DFT results

| crystal | symmetry | expt. | functional | result |
|---|---|---|---|---|
| Cs₂Zn₃S₄ | #72 | density 4.22 g/cm³ (Cs2Mn3S4 type, directly measured density) | r2SCAN | mass per unit volume 4.23 g cm⁻³; energy above the convex hull of competing phases -35 meV atom⁻¹; cohesive energy 3.13 eV atom⁻¹ |
| NaBaSb | #194 | - | r²SCAN+rVV10 | mass per unit volume 4.53 g cm⁻³; energy above the convex hull of competing phases 38 meV atom⁻¹; cohesive energy 3.08 eV atom⁻¹ |
| LiCuNb2S4 | R-3m | - | r2SCAN | mass per unit volume 4.72 g cm⁻³; energy above the convex hull of competing phases 44 meV atom⁻¹; cohesive energy 4.98 eV atom⁻¹ |
| LiNdO2 | Pnma | - | r2SCAN | mass per unit volume 5.47 g cm⁻³; energy above the convex hull of competing phases 27 meV atom⁻¹ |
| lanthanum nitride | #160 | LaN (Fm-3m): density 6.813 g/cm³ (X-ray), cohesive energy 6.26 eV per atom | r2SCAN | mass per unit volume 6.77 g cm⁻³; energy above the convex hull of competing phases -199 meV atom⁻¹; cohesive energy 5.89 eV atom⁻¹ |
| MgRhSn | #62 | - | PBEsol | mass per unit volume 6.82 g cm⁻³; density of states at the Fermi level 0.40 per eV per atom |
| Ni6Ge2Si | P-62m | - | r2SCAN | mass per unit volume 8.40 g cm⁻³; energy above the convex hull of competing phases -13 meV atom⁻¹; cohesive energy 4.85 eV atom⁻¹; density of states at the Fermi level 0.26 per eV per atom |
| Cu₃CdZnIn | #51 | - | r2SCAN | mass per unit volume 9.00 g cm⁻³; energy above the convex hull of competing phases 11 meV atom⁻¹; cohesive energy 2.82 eV atom⁻¹; density of states at the Fermi level 0.23 per eV per atom |
| rutile-type ruthenium oxide | - | density 7.05 g/cm³, cohesive energy 5.02 eV per atom (heats of formation) | PBE | mass per unit volume 6.93 g cm⁻³; energy above the convex hull of competing phases -422 meV atom⁻¹; cohesive energy 5.36 eV atom⁻¹; density of states at the Fermi level 0.59 per eV per atom |
| Zr₄Cu₇Al₄ | #6 | - | r2SCAN | mass per unit volume 6.38 g cm⁻³; energy above the convex hull of competing phases 78 meV atom⁻¹; cohesive energy 4.63 eV atom⁻¹; density of states at the Fermi level 0.41 per eV per atom |
| BaPtSbH | #156 | - | r²SCAN+rVV10 | mass per unit volume 8.33 g cm⁻³; cohesive energy 4.19 eV atom⁻¹; density of states at the Fermi level 0.39 per eV per atom |
| La₃Mg₂Sb₃O₁₄ | #166 | - | r2SCAN | mass per unit volume 6.08 g cm⁻³; energy above the convex hull of competing phases -21 meV atom⁻¹; cohesive energy 5.52 eV atom⁻¹ |
| ScNiSi3 | Cmmm | ScNiSi3 (Amm2): density 4.09 g/cm³ (measured density) | r2SCAN | mass per unit volume 4.14 g cm⁻³; energy above the convex hull of competing phases -22 meV atom⁻¹; cohesive energy 5.18 eV atom⁻¹; density of states at the Fermi level 0.24 per eV per atom |
| PbAl₂S₄ | #97 | PbAl2S4 (tetragonal): density 4.08 g/cm³ (X-ray density) | PBEsol | mass per unit volume 4.12 g cm⁻³ |
| lucabindiite (KAs₄O₆Cl) | - | - | optB86b-vdW | mass per unit volume 3.68 g cm⁻³; energy above the convex hull of competing phases -14 meV atom⁻¹ |
| cotunnite (PbCl2) | Pnma | density 5.8 g/cm³ (cotunnite, specific gravity), cohesive energy 191 kcal/mol (298 K) | r²SCAN+rVV10 | mass per unit volume 5.97 g cm⁻³; energy above the convex hull of competing phases -754 meV atom⁻¹; cohesive energy 3.37 eV atom⁻¹ |
| Ce₂CoGe | #59 | - | r2SCAN | mass per unit volume 7.59 g cm⁻³; energy above the convex hull of competing phases -13 meV atom⁻¹; cohesive energy 4.73 eV atom⁻¹; density of states at the Fermi level 0.75 per eV per atom |
| half-Heusler MgNiBi | - | - | r2SCAN | mass per unit volume 8.14 g cm⁻³; energy above the convex hull of competing phases -30 meV atom⁻¹; cohesive energy 3.09 eV atom⁻¹; density of states at the Fermi level 0.48 per eV per atom |
| KAc₂Pd₂Pt | #63 | - | r²SCAN+rVV10 | mass per unit volume 8.87 g cm⁻³; cohesive energy 4.62 eV atom⁻¹; density of states at the Fermi level 0.367 per eV per atom |
| CaAlGeH | #166 | - | r²SCAN+rVV10 | mass per unit volume 3.14 g cm⁻³; energy above the convex hull of competing phases 40 meV atom⁻¹; cohesive energy 3.61 eV atom⁻¹ |
| Na₃InCl₆ | #163 | - | r²SCAN+rVV10 | mass per unit volume 2.65 g cm⁻³; energy above the convex hull of competing phases -5 meV atom⁻¹; cohesive energy 3.27 eV atom⁻¹ |
| BaTh₂Pt₃ | #63 | - | PBE | mass per unit volume 12.19 g cm⁻³; energy above the convex hull of competing phases -3 meV atom⁻¹; cohesive energy 6.25 eV atom⁻¹; density of states at the Fermi level 0.80 per eV per atom |
| TlCaF3 | Pm-3m | - | r2SCAN | mass per unit volume 5.71 g cm⁻³; energy above the convex hull of competing phases 43 meV atom⁻¹; cohesive energy 4.62 eV atom⁻¹ |
| barium selenide | #221 | BaSe (B1, Fm-3m): density 5.02 g/cm³; BaSe (Fm-3m): cohesive energy 191 kcal/mol (298 K) | r²SCAN+rVV10 | mass per unit volume 5.82 g cm⁻³; energy above the convex hull of competing phases 154 meV atom⁻¹; cohesive energy 4.70 eV atom⁻¹ |
| SrRu₂Si₂ | #139 | - | r2SCAN | mass per unit volume 6.26 g cm⁻³; cohesive energy 5.48 eV atom⁻¹; density of states at the Fermi level 0.36 per eV per atom |
| Hf2Pd | I4/mmm | - | r2SCAN | mass per unit volume 13.31 g cm⁻³; energy above the convex hull of competing phases -46 meV atom⁻¹; cohesive energy 6.12 eV atom⁻¹; density of states at the Fermi level 0.58 per eV per atom |
| Sr₃Sb₂O₃ | #186 | - | r2SCAN | mass per unit volume 4.84 g cm⁻³; energy above the convex hull of competing phases 156 meV atom⁻¹; cohesive energy 4.45 eV atom⁻¹ |
| CsLaTiO₄ | #62 | - | r2SCAN | mass per unit volume 5.42 g cm⁻³; energy above the convex hull of competing phases 81 meV atom⁻¹; cohesive energy 6.09 eV atom⁻¹ |
| ThCo2GeSi | I4mm | - | r2SCAN | mass per unit volume 9.27 g cm⁻³; energy above the convex hull of competing phases -1 meV atom⁻¹; cohesive energy 5.44 eV atom⁻¹; density of states at the Fermi level 0.51 per eV per atom |
| LiLaSiSe₄ | #40 | - | r²SCAN+rVV10 | mass per unit volume 4.67 g cm⁻³; energy above the convex hull of competing phases -7 meV atom⁻¹; cohesive energy 4.48 eV atom⁻¹ |
| BaRu3Si2 | P6/mmm | - | r2SCAN | mass per unit volume 7.89 g cm⁻³; energy above the convex hull of competing phases 166 meV atom⁻¹; cohesive energy 5.47 eV atom⁻¹; density of states at the Fermi level 0.53 per eV per atom |
| YAlF₆ | #166 | - | r2SCAN | mass per unit volume 2.12 g cm⁻³; energy above the convex hull of competing phases 361 meV atom⁻¹; cohesive energy 5.44 eV atom⁻¹ |